Simulation summary

According to rev-vdW-DF2//r²SCAN+rVV10, the reaction RuO4 → RuO3* + O* at a full inhibitor layer of 1-hexyne (bound by BuCCH → C6H9* + ½ H2; 6.3 per nm²) on Ru(0001) (clean surface) (1.57 nm² surface unit cell) (remark: not checked against measurements; other bonds change too) has a reaction energy from the separated reactants to the adsorbed products of 0.27 eV. At the r²SCAN+rVV10 level, the reaction Si3H8 → SiH2(SiH3)* + SiH3* on amorphous HfO2 with 6.7 OH per nm² (1.19 nm² cell) (remark: this method missed its lab check on barriers; a higher saddle may lie on the way; a lower path may exist; one patch of a glass that a learned potential made; other bonds change too) shows a transition-state energy relative to the adsorbed state of 1.05 eV and an E_TS relative to the separated reactants of 0.28 eV. At the rev-vdW-DF2//r²SCAN+rVV10 level, the reaction CCTBA → Co2(CO)5(C6H10)* + CO (CCTBA = dicobalt hexacarbonyl tert-butylacetylene) on amorphous SiO2 with 4.1 OH/nm² (1.45 nm² surface unit cell) (remark: r2SCAN+rVV10 missed its lab check on barriers; an approximate top, which may be no true saddle; an unconfirmed saddle; one patch of a glass that a learned potential made; the saddle may be that of another motion; the slab has a lower form) shows an E_TS relative to the separated reactants of 0.68 eV. At the r²SCAN+rVV10 level, the reaction F* + MoO2Cl2 → MoO2FCl2* (bound by one of its O in the place of that F) on (111) face of TiN with a complete fluorine adlayer in the bulk-continuation nitrogen sites (0.93 nm² surface unit cell) (remark: other bonds change too) shows a newly formed Mo-F bond length in the product of 1.88 angstrom and a newly formed O-Ti bond length in the product of 2.04 angstrom. According to transition-state theory on optB88-vdW//r²SCAN+rVV10, the reaction MoCl5 → MoCl4* + Cl* at a full inhibitor layer of (3-aminopropyl)triethoxysilane (bound by APTES → SiC7H18NO2* + C2H5O*; 1.3 per nm²) on W(110) (clean surface) (surface cell area 1.48 nm², p = 10 Pa) (remark: not checked against measurements; from a constrained structure, not a true saddle; other bonds change too; the adsorbed precursor is ionized, so this holds only at about one per cell; the reference layer relaxed to a lower form; with estimated vibrations) has a log10 of the net rate per site in s⁻¹ at 250 °C, ignoring competing reactions of 4.1, a log10 of the net rate per site in s⁻¹ at 400 °C, ignoring competing reactions of 4.1 and a log10 of the net rate per site in s⁻¹ at 550 °C, ignoring competing reactions of 4.0. At the transition-state theory on optB88-vdW//r²SCAN+rVV10 level, the reaction RuO4 → RuO3* + O* at a full inhibitor layer of butanethiol (bound by BuSH → C4H9S* + ½ H2; 6.1 per nm²) on Cu(111) (clean surface) (surface cell area 1.48 nm², p = 10 Pa) (remark: not checked against measurements; from a constrained structure, not a true saddle; the inhibitors move aside, over an unknown barrier; the top may be a constrained point on the way into the layer; the top of the way in, as none of the reaction's own was located; with estimated vibrations) shows a log10 of the probability of reaction per gas-surface collision at 250 °C of -9.2. According to transition-state theory on HSE06-D3(BJ)//r²SCAN+rVV10, the reaction [C2H5O]* + Ru(EtCp)2 → EtCp* + [C2H5O]Ru(EtCp) (Ru(EtCp)2 = bis(ethylcyclopentadienyl)ruthenium) at a full inhibitor layer of ethanol (bound by EtOH + OH* → C2H5O* + H2O; 3.4 per nm²), less one molecule per cell, on a-MoO3 surface (4.1 OH nm⁻²) representing the native oxide of molybdenum (surface cell area 1.46 nm², p = 10 Pa) (remark: not checked against measurements; no saddle was found; one patch of a glass that a learned potential made; the adsorbed precursor is ionized, so this holds only at about one per cell; the products lie above the transition state; with estimated vibrations) has a log10 of the net rate per site in s⁻¹ at 150 °C, ignoring competing reactions of -25.2, a log10 of the net rate per site in s⁻¹ at 250 °C, ignoring competing reactions of -19.6 and a log10 of the net rate per site in s⁻¹ at 350 °C, ignoring competing reactions of -15.9. According to HSE06-D3(BJ)//r²SCAN+rVV10, the reaction N-H* + Ru(tmm)(CO)3 → N-Ru(CO)3(tmm·H)* (Ru(tmm)(CO)3 = tricarbonyl(trimethylenemethane)ruthenium) at a full inhibitor layer of pinacolborane (bound by HBpin + H* → BC6H12O2* + H2; 1.7 per nm²) on amorphous Si3N4 with surface densities of 4.3 NH2 and 4.3 NH per nm² (1.16 nm² surface unit cell) (remark: not checked against measurements; its edge-sharing tetrahedra may be unusually reactive; one patch of a glass that a learned potential made; the slab has a lower form) has an E_TS relative to the separated reactants of 0.86 eV, a transition-state energy relative to the adsorbed state of 1.43 eV, an inhibitor-induced shift in transition-state energy (inhibited minus uninhibited surface, each at its best site) of 0.51 eV and a reaction energy from the separated reactants to the adsorbed products of 0.32 eV. At the optB88-vdW//r²SCAN+rVV10 level, H2 adsorbed on Si(100)-(2×1), with one H on each dimer atom, carrying the product of Mo(PhEt)2 → Mo(PhEt)* + PhEt (with further changes of bonds) (1.18 nm² surface unit cell) (remark: not checked against measurements; the precursor's own reaction is doubtful) shows an energy change on adsorption of the intact molecule (negative if bound) of -0.09 eV. At the transition-state theory on r²SCAN+rVV10 level, the reaction [C2H6N]* + Ru(EtCp)2 → EtCp* + [C2H6N]Ru(EtCp) (Ru(EtCp)2 = bis(ethylcyclopentadienyl)ruthenium) at a full inhibitor layer of (dimethylamino)trimethylsilane (bound by SiMe3(NMe2) → SiC3H9* + C2H6N*; 1.1 per nm²) on (2×1)-O/Mo(110) with 1/2 ML of O at 3-fold sites (surface cell area 1.82 nm², p = 10 Pa) (remark: not checked against measurements; a structure isn't fully relaxed; from a constrained structure, not a true saddle; the products lie above the transition state; with estimated vibrations) shows a log10 of the net rate per site in s⁻¹ at 150 °C, ignoring competing reactions of -33.9, a log10 of the net rate per site in s⁻¹ at 250 °C, ignoring competing reactions of -26.8 and a log10 of the net rate per site in s⁻¹ at 350 °C, ignoring competing reactions of -22.0.